Calculations on a sheet of VSn2S6 with MS2 (remark: doubtful) yield a theoretical bandgap of 0.00 eV. Calculations on WRuO5 (I4mm, no. 107) with PBEsol yield a lattice parameter a of 5.212 Å, a c of 8.657 Å, a density ρ of 5.153 g/cm^3, a mean nearest-neighbor separation of 1.846 Å, a shortest W nearest-neighbour distance of 1.794 Å and a maximum first-shell bond length around tungsten of 1.864 Å. Calculations on Al2ScInN4 (Pmm2, no. 25) with PBE yield a lattice parameter a of 3.460 Å, a cell length b of 4.527 Å, a c of 6.196 Å, a density ρ of 4.615 g/cm^3 and a mean nearest-neighbor separation of 1.977 Å. With r2SCAN, we obtain for NiTiSi2 (P4/mmm, no. 123) (-3% biaxial strain in the (001) plane) a cell volume per atom of 12.1 Å³ per atom. Calculations on antimony (Pm-3m, no. 221) with PBEsol (remark: doubtful) yield an average DOS within approximately ±0.4 eV of the Fermi level of 0.492 states/eV per atom. With PBEsol+D3(BJ), we obtain for zinc-blende gallium antimonide a cell volume per atom of 27.7 Å³ per atom. With PET-OMAD-S+D3(BJ) (machine-learned potential), we obtain for CaLiP (P-62m, no. 189) a cell volume per atom of 17.8 Å³ per atom. Calculations on MoP (P-6m2) (+2.4% biaxial strain in the (0001) plane) with PBE yield a lowest optical-branch frequency at the BZ center (negative for an imaginary mode) of 366.3 cm^-1.